Calculated properties

r²SCAN run on Rb4AuSb (C2/c) finished: antimony 5p occupation number per atom = 4.7, occupied Sb 5p band centre relative to the VBM = -0.37 eV
r²SCAN run on Sc2BaO4 (No. 227) finished: barium 5p occupation number per atom = 5.8, occupied Ba 5p band centre relative to the VBM = -10.11 eV, scandium 3d occupation number per atom = 1.2, occupied Sc 3d band centre relative to the VBM = -2.31 eV, oxygen 2p occupation number per atom = 5.1, occupied O 2p band centre relative to the VBM = -1.80 eV
r²SCAN run on TlCdSm (No. 194) finished: samarium 5d occupation number per atom = 2.3, occupied Sm 5d band center relative to the Fermi level = -1.81 eV, cadmium 4d occupation number per atom = 9.9, occupied Cd 4d band center relative to the Fermi level = -9.18 eV, thallium 6s occupation number per atom = 1.4, occupied Tl 6s band center relative to the Fermi level = -7.02 eV
r²SCAN run on Sn4MgY4 (No. 62) finished: yttrium 4d occupation number per atom = 2.1, occupied Y 4d band center relative to the Fermi level = -2.12 eV, tin 5s occupation number per atom = 1.4, occupied Sn 5s band center relative to the Fermi level = -7.75 eV, tin 5p occupation number per atom = 3.2, occupied Sn 5p band center relative to the Fermi level = -2.44 eV
r2SCAN+rVV10 run on PdRhTe6 (R-3) finished: tellurium 5p occupation number per atom = 4.0, occupied Te 5p band center relative to the Fermi level = -3.42 eV
r²SCAN run on Zn5SeS4 (No. 156) finished: zinc 3d occupation number per atom = 10, occupied Zn 3d band centre relative to the VBM = -6.60 eV, selenium 4p occupation number per atom = 5.2, occupied Se 4p band centre relative to the VBM = -2.56 eV, sulfur 3p occupation number per atom = 5.2, occupied S 3p band centre relative to the VBM = -3.10 eV
r²SCAN run on Ga2Zn3Mg8 (No. 65) finished: zinc 3d occupation number per atom = 10, occupied Zn 3d band center relative to the Fermi level = -7.54 eV, gallium 4s occupation number per atom = 1.7, occupied Ga 4s band center relative to the Fermi level = -6.40 eV, gallium 4p occupation number per atom = 4.0, occupied Ga 4p band center relative to the Fermi level = -2.08 eV
r2SCAN+U run on low-temperature tetragonal NiLa2O4 finished: lanthanum 5d occupation number per atom = 1.2, occupied La 5d band centre relative to the VBM = -3.21 eV, lanthanum 4f occupation number per atom = 0.2, occupied La 4f band centre relative to the VBM = -2.34 eV, nickel 3d occupation number per atom = 8.2, occupied Ni 3d band centre relative to the VBM = -2.80 eV
r²SCAN run on CuKHF6 (No. 1) finished: potassium 3p occupation number per atom = 6.0, occupied K 3p band centre relative to the VBM = -9.08 eV, copper 3d occupation number per atom = 8.5, occupied Cu 3d band centre relative to the VBM = -3.95 eV, hydrogen 1s occupation number per atom = 0.3, occupied H 1s band centre relative to the VBM = -6.23 eV
r²SCAN run on BaIn2Si2 (Cmcm) finished: silicon 3p occupation number per atom = 3.1, occupied Si 3p band center relative to the Fermi level = -3.27 eV
r²SCAN run on Sr2NCl (No. 166) finished: nitrogen 2p occupation number per atom = 4.9, occupied N 2p band centre relative to the VBM = -0.32 eV, chlorine 3p occupation number per atom = 5.8, occupied Cl 3p band centre relative to the VBM = -4.88 eV
r²SCAN run on Ag3PS4 (No. 31) finished: silver 4d occupation number per atom = 9.8, occupied Ag 4d band centre relative to the VBM = -3.33 eV, phosphorus 3p occupation number per atom = 2.8, sulfur 3p occupation number per atom = 4.7, occupied S 3p band centre relative to the VBM = -3.43 eV
r2SCAN+rVV10 run on AuSrBaN (No. 63) finished: barium 5p occupation number per atom = 6.0, occupied Ba 5p band centre relative to the VBM = -12.78 eV, gold 5d occupation number per atom = 9.9, occupied Au 5d band centre relative to the VBM = -3.86 eV, nitrogen 2p occupation number per atom = 4.7, occupied N 2p band centre relative to the VBM = -0.66 eV
r2SCAN+U run on MoNbO4 (No. 65) finished: niobium 4d occupation number per atom = 2.5, occupied Nb 4d band centre relative to the VBM = -5.53 eV, molybdenum 4d occupation number per atom = 4.0, occupied Mo 4d band centre relative to the VBM = -2.87 eV, oxygen 2p occupation number per atom = 4.9, occupied O 2p band centre relative to the VBM = -4.25 eV
r²SCAN run on NiGeTe (Pmn21) finished: nickel 3d occupation number per atom = 8.8, occupied Ni 3d band center relative to the Fermi level = -2.49 eV, germanium 4s occupation number per atom = 1.7, occupied Ge 4s band center relative to the Fermi level = -8.25 eV, germanium 4p occupation number per atom = 2.6, occupied Ge 4p band center relative to the Fermi level = -3.24 eV
r2SCAN+rVV10 run on C13H10Br2N2O (C2/c) finished: carbon 2p occupation number per atom = 2.7, occupied C 2p band centre relative to the VBM = -5.04 eV, hydrogen 1s occupation number per atom = 0.7, occupied H 1s band centre relative to the VBM = -6.41 eV, oxygen 2p occupation number per atom = 4.7, occupied O 2p band centre relative to the VBM = -3.56 eV
r²SCAN run on ScMg5Pt6 (Cmmm) finished: scandium 3d occupation number per atom = 1.9, occupied Sc 3d band center relative to the Fermi level = -3.30 eV, platinum 5d occupation number per atom = 9.3, occupied Pt 5d band center relative to the Fermi level = -3.54 eV
r2SCAN+U run on sidorenkite (Na3MnCO7P) finished: manganese 3d occupation number per atom = 5.2, occupied Mn 3d band centre relative to the VBM = -2.10 eV, carbon 2p occupation number per atom = 1.4, occupied C 2p band centre relative to the VBM = -6.89 eV, phosphorus 3p occupation number per atom = 1.1, occupied P 3p band centre relative to the VBM = -6.04 eV
r²SCAN run on YBSe3 (No. 14) finished: yttrium 4d occupation number per atom = 1.7, boron 2p occupation number per atom = 2.3, selenium 4p occupation number per atom = 4.4, occupied Se 4p band centre relative to the VBM = -2.47 eV
r2SCAN+rVV10 run on PtRb2I4Br2 (No. 139) finished: bromine 4p occupation number per atom = 5.4, occupied Br 4p band centre relative to the VBM = -2.28 eV
r²SCAN run on Pt2O2F3 (No. 15) finished: platinum 5d occupation number per atom = 7.7, occupied Pt 5d band center relative to the Fermi level = -4.24 eV, oxygen 2p occupation number per atom = 4.8, occupied O 2p band center relative to the Fermi level = -5.50 eV, fluorine 2p occupation number per atom = 5.5, occupied F 2p band center relative to the Fermi level = -5.77 eV
r2SCAN+rVV10 run on BeCd3Te4 (No. 121) finished: cadmium 4d occupation number per atom = 10, occupied Cd 4d band centre relative to the VBM = -8.36 eV, tellurium 5s occupation number per atom = 1.8, occupied Te 5s band centre relative to the VBM = -10.89 eV, tellurium 5p occupation number per atom = 4.8, occupied Te 5p band centre relative to the VBM = -2.17 eV
r²SCAN run on SrLiC3O3N3 (No. 15) finished: carbon 2p occupation number per atom = 1.7, occupied C 2p band centre relative to the VBM = -6.01 eV, oxygen 2p occupation number per atom = 4.9, occupied O 2p band centre relative to the VBM = -2.79 eV, nitrogen 2p occupation number per atom = 3.9, occupied N 2p band centre relative to the VBM = -3.09 eV
r²SCAN run on Pt3RhSb4 (No. 10) finished: rhodium 4d occupation number per atom = 8.5, occupied Rh 4d band center relative to the Fermi level = -2.79 eV, platinum 5d occupation number per atom = 9.0, occupied Pt 5d band center relative to the Fermi level = -3.99 eV, antimony 5s occupation number per atom = 1.7, occupied Sb 5s band center relative to the Fermi level = -10.00 eV